First-principles data

In$_{2}$Au$_{5}$ (C2/c, monoclinic), (110) surface, 9.6 Å film
functional: PBEsol
remark: doubtful: the cells may differ in a second way, such as a distortion that only some of them made, so their differences needn't come from the stated change
WF: 4.71 eV

InBa$_{2}$O$_{3}$F (P4/nmm, tetragonal), (100) surface, 4.2 Å film
functional: HSE06
theoretical direct band gap: 3.082 eV

CrCuAl2 (P4/mmm), neutral Cr vacancy, 32-atom cell
functional: LDA
mean density of states in a window of roughly ±0.4 eV centred on E$_{F}$: 0.532 states/eV per atom
spin polarization near the Fermi level: 2.19 %
total magnetization of the cell: 12.43 μB
maximum local spin moment: 2.417 μB

CuAuPdY$_{3}$Mg$_{3}$ (P3, trigonal), $\mathrm{Y_{Mg}}^{0}$, 27-atom cell, from the pure elements
functional: r2SCAN+SOC
remark: doubtful: it includes the strain energy of another functional's geometry
ΔE$_{f}$: 0.54 eV

Pt$_{3}$Ti$_{2}$Zr$_{3}$ (P6$_{3}$/mcm, hexagonal), $\mathrm{Va_{Pt}}^{0}$, 32-atom cell
functional: mTASK
mean density of states in a window of roughly ±0.4 eV centred on E$_{F}$: 0.805 states/eV per atom

BaMoO4 (C2/c), Ca substituting for Mo, 1 in 4
functional: LDA
total magnetization of the cell: 4 μB
maximum local spin moment: 0.915 μB

Mg2PbSnS4 (P2/m), neutral Sn interstitial, 32-atom cell
functional: HSE06
maximum change in position of a host atom: 2.112 Å

2H-niobium disulfide (P6$_{3}$/mmc, hexagonal), $\mathrm{P_{S}}$, 6.25% P
functional: r2SCAN+D3(BJ)
remark: doubtful: the cells may differ in a second way, such as a distortion that only some of them made, so their differences needn't come from the stated change
mean density of states in a window of roughly ±0.4 eV centred on E$_{F}$: 0.511 states/eV per atom

AgAl (C2/m), (100) surface, 8.2 Å film
functional: vdW-DF-C09
WF: 4.29 eV

CmCdO$_{2}$ (P4/mmm, tetragonal)
functional: WC
maximum local spin moment: 6.502 μB

Na3CrSiCO7 (P21/m)
functional: PET-OMat-S+D3(BJ) (machine-learned potential)
polycrystalline shear modulus in the Voigt-Reuss-Hill approximation: 29.86 GPa
Young's modulus E in the Hill approximation: 79.59 GPa
Poisson's ratio (Hill): 0.333
polycrystalline P-wave velocity: 6.305 km s⁻¹
transverse sound velocity v$_{t}$ of the polycrystalline aggregate: 3.157 km s⁻¹
Debye temperature Θ$_{D}$ from the average sound velocity: 465.2 K

Nb8Rh (I4/mmm)
functional: r2SCAN+rVV10
average volume per atom: 17.3 A^3/atom

LaAu4AgGa2 (R-3m)
functional: PBEsol
mean density of states in a window of roughly ±0.2 eV centred on E$_{F}$: 0.348 states/eV per atom
polycrystalline shear modulus in the Voigt-Reuss-Hill approximation: 25.56 GPa
Young's modulus E in the Hill approximation: 70.92 GPa
elastic constant C$_{11}$: 163.0 GPa
elastic constant C$_{12}$: 94.81 GPa
elastic constant C$_{13}$: 81.32 GPa

Sn$_{6}$S$_{2}$SeTe$_{3}$ (C2/m, monoclinic)
functional: HSE06
theoretical band gap E$_{g}$: 0.00 eV

Sn$_{2}$La$_{2}$Sr (P4/mbm, tetragonal)
functional: HSE06
mean density of states in a window of roughly ±0.4 eV centred on E$_{F}$: 0.548 states/eV per atom

InAuY (P$\bar{6}$2m, hexagonal), (10$\bar{1}$0) surface, 13.2 Å film
functional: r2SCAN+SOC
remark: doubtful: it includes the strain energy of another functional's geometry
surface energy: 1.38 J m-2

WTi$_{4}$Ge$_{3}$ (I4/mcm, tetragonal), (101) surface, 6.8 Å film
functional: optB88-vdW
theoretical band gap E$_{g}$: 0.00 eV

K$_{2}$SiAs$_{2}$ (Ibam, orthorhombic), $\mathrm{Se_{As}}$, 1 in 12
functional: GW (G₀W₀@r2SCAN)
remark: doubtful
theoretical widest gap in the density of states around E$_{F}$: 1.100 eV

BiCuTlCl$_{6}$ (C2, monoclinic)
functional: r2SCAN
orientationally averaged effective hole mass (harmonic average): 1.213 m0
maximum local spin moment: 0.576 μB

VTa$_{2}$O$_{6}$ (P4$_{2}$/mnm, tetragonal), $\mathrm{S_{O}}$ (site 2 of 2), 1 in 24
functional: HISS
remark: not the ground state
theoretical widest gap in the density of states around E$_{F}$: 2.185 eV
theoretical ε(lowest unoccupied) − ε(highest occupied): 2.185 eV
total magnetization of the cell: 12 μB
maximum local spin moment: 2.450 μB

Ni$_{7}$Fe$_{2}$ (P$\bar{3}$1m, trigonal), (0001) surface, 18.1 Å film
functional: HSE06
WF: 4.07 eV

Cu$_{2}$Ni$_{3}$Co$_{2}$Ru (C2/m, monoclinic)
functional: r2SCAN
E$_{f}$: 0.12 eV per atom

AuYBaTe$_{3}$ (Cmcm, orthorhombic)
functional: r2SCAN
strong-absorption onset (α = 10 μm⁻¹): 2.440 eV
optical reflectivity at a wavelength of 589 nm: 32.20 %
real part of the complex refractive index at 589 nm: 3.607
k at 589 nm: 0.240
real part of the complex refractive index at 193 nm: 1.727
k at 193 nm: 1.815

Al$_{8}$Co$_{2}$Rh$_{4}$PtRu (P2/m, monoclinic)
functional: PBEsol
average volume per atom: 12.8 A^3/atom

Pd$_{9}$TaMg$_{2}$ (P4/mmm, tetragonal), $\mathrm{Va_{Pd}}^{0}$ (site 3 of 4), 24-atom cell
functional: r2SCAN
average displacement of first-nearest-neighbor atoms away from the defect site: -0.015 Å
maximum change in position of a host atom: 0.029 Å

SnB4O7 (Pmn21), Zn substituting for B (site 1 of 2), 1 in 16
functional: SevenNet-0 (machine-learned potential)
ΔE$_{sub}$: 3.61 eV

IrBaP (Cmce, orthorhombic), (001) surface, 15.4 Å film
functional: r2SCAN
surface energy: 1.42 J m-2

LaAt$_{3}$ (Cmcm, orthorhombic)
functional: PET-MAD-S 1.6+D3(BJ) (machine-learned potential)
polycrystalline shear modulus in the Voigt-Reuss-Hill approximation: 11.95 GPa
Young's modulus E in the Hill approximation: 30.90 GPa
Poisson's ratio (Hill): 0.293

sodium peroxide (Immm, orthorhombic), (010) surface, 12.1 Å film
functional: rev-vdW-DF2
E$_{vac}$ − E$_{VBM}$: 3.93 eV

magnetite (iron(II,III) oxide) (Fd$\bar{3}$m, cubic), $\mathrm{Re_{Fe}}$ (6-fold site), 8.33% Re
functional: r2SCAN
remark: doubtful
lattice constant a: 8.477 Å
mean distance between the dopant and its 6 nearest neighbours: 2.000 Å
ΔV$_{atom}$/V$_{atom}$: 0.929 %

Ir$_{2}$RuSi$_{2}$ (P$\bar{3}$m1, trigonal), (11$\bar{2}$0) surface, 11.9 Å film
functional: HSE06
mean density of states in a window of roughly ±0.2 eV centred on E$_{F}$: 0.389 states/eV per atom

InCo$_{2}$Ti$_{2}$ (P4/mbm, tetragonal), (100) surface, 10.5 Å film
functional: HISS
WF: 3.57 eV